Calculated properties

LDA predicts that the (100) surface of Hf4Ru3Ir (I4/mmm) (11.4 Å film) has a calculated band gap of 0.00 eV.

HSE12s predicts that a thin (001)-oriented layer of Fe₂Pd₆Ag (about 8 Å thick (on the ordered crystal's own axes), with Ni for the outermost Fe) has a calculated band gap of 0.00 eV.

PBE0 predicts that monoclinic Sn₂SiSe₃S (#8) has a calculated band gap of 1.86 eV.

HSE06 gives the (11-20) surface of Hf2CBi (P63/mmc) (8.5 Å film) a calculated band gap of 0.00 eV.